Simulation summary

Within DFT (r2SCAN), CuO3Ta [Pnma] is found to have an effective mass of electrons of 0.65 m_0. Within DFT (r2SCAN), F9Mg2SnTl3 [P-3m1] is found to have an effective mass of electrons of 1.00 m_0. AlF7Na2V [Imma] was studied in r²SCAN+U, where its effective mass of electrons equals 0.60 m_0. Within DFT (r2SCAN), CaHfLa2O6 [R3] is found to have an effective mass of electrons of 6.50 m_0. C9H9N3O6 [P-1] was studied in r²SCAN+rVV10, where its effective mass of electrons equals 4.10 m_0. MgGeP2 [I-42d] was studied in DFT (r2SCAN), where its effective mass of electrons equals 0.43 m_0. Br4F2OsTl2 [C2/m] was studied in r²SCAN+rVV10, where its effective mass of electrons equals 11.00 m_0. LiBaInSb2 [I-4m2] was studied in r²SCAN+rVV10, where its effective mass of electrons equals 0.26 m_0. Within r²SCAN+rVV10, C9H19AlN2 [Pmmn] is found to have an effective mass of electrons of 4.40 m_0. Within r²SCAN+U, Ca2Cr2O5 [Ima2] is found to have an effective mass of electrons of 2.70 m_0. Within r²SCAN+U, O6ScTaV [P42nm] is found to have an effective mass of electrons of 4.20 m_0. Within r²SCAN+rVV10, Br6CuKRh [C2] is found to have an effective mass of electrons of 8.90 m_0. Within DFT (r2SCAN), AmK2O12P4 [I-4] is found to have an effective mass of electrons of 0.52 m_0. CrMg14MnO16 [Pmmm] was studied in r²SCAN+U, where its effective mass of electrons equals 0.83 m_0. Ba2Cu2TeSF2 [P4mm] was studied in DFT (r2SCAN), where its effective mass of electrons equals 0.43 m_0. AsBr6CdTl [P312] was studied in r²SCAN+rVV10, where its effective mass of electrons equals 0.95 m_0. Within r²SCAN+rVV10, Se3SrTe [Pnma] is found to have an effective mass of electrons of 0.23 m_0. C4H2F2N2O3 [P212121] was studied in r²SCAN+rVV10, where its effective mass of electrons equals 11.00 m_0. Br3Cs4I [Cmmm] was studied in r²SCAN+rVV10, where its effective mass of electrons equals 0.38 m_0. Within r²SCAN+U, Li5Ni3O10Ti2 [P-1] is found to have an effective mass of electrons of 3.00 m_0. C5H3ClN2O2 [P21/c] was studied in r²SCAN+rVV10, where its effective mass of electrons equals 5.30 m_0. Ca4SSe3 [P4/mmm] was studied in r²SCAN+rVV10, where its effective mass of electrons equals 0.41 m_0. Within DFT (r2SCAN), chromic sulfide (Cr2S3) [P21/m] is found to have an effective mass of electrons of 1.60 m_0. Within DFT (r2SCAN), Mg2N4ReSr [Pmn21] is found to have an effective mass of electrons of 2.70 m_0. calcium ethanedioate (CaC2O4) [C2/m] was studied in DFT (r2SCAN), where its effective mass of electrons equals 4.80 m_0. Ba2Se4Zr [P21/m] was studied in r²SCAN+rVV10, where its effective mass of electrons equals 0.77 m_0. Within DFT (r2SCAN), AgF6KRb [Cm] is found to have an effective mass of electrons of 5.10 m_0. Cd2CrF8Li [Cmmm] was studied in r²SCAN+U, where its effective mass of electrons equals 1.80 m_0. Within DFT (r2SCAN), Si-wadeite (potassium tetrasilicate) is found to have an effective mass of electrons of 0.47 m_0. Within r²SCAN+rVV10, K3Sm2AcTe6 [C2/m] is found to have an effective mass of electrons of 0.50 m_0. Within DFT (r2SCAN), BaGeMoO6 [P312] is found to have an effective mass of electrons of 0.98 m_0. Cl2Cr2SSe [Pmm2] was studied in r²SCAN+rVV10, where its effective mass of electrons equals 0.50 m_0.